Calculated properties

With r2SCAN+rVV10, we obtain for the (320) face of orthorhombic Cd2TeS [Pna2_1] a surface formation energy of 0.41 J/m².